compound; case; method; remark; result
O vacancy close to the o-Hf0.5Zr0.5O2(100)/a-SiO2 heterointerface; 0.3 Å from interface 2, on the orthorhombic Hf0.5Zr0.5O2 side; HSE; "one site in one model; this method missed its lab check"; "transition level above valence band of orthorhombic Hf0.5Zr0.5O2 (0/-1) 5.09 eV; transition level above valence band of orthorhombic Hf0.5Zr0.5O2 (-1/-2) 5.44 eV"
NH-decorated O vacancy near the interface of orthorhombic Hf0.5Zr0.5O2(100) on an amorphous Al2O3 layer; at a depth of 0.0 Å in amorphous Al2O3 from interface 1; HSE; "one site in one model; the passivant doesn't stay bonded at the defect; this method missed its lab check"; "transition level above valence band of orthorhombic Hf0.5Zr0.5O2 (+4/+3) 1.53 eV; transition level above valence band of orthorhombic Hf0.5Zr0.5O2 (+3/+2) 1.75 eV; transition level above valence band of orthorhombic Hf0.5Zr0.5O2 (+2/0) 1.97 eV"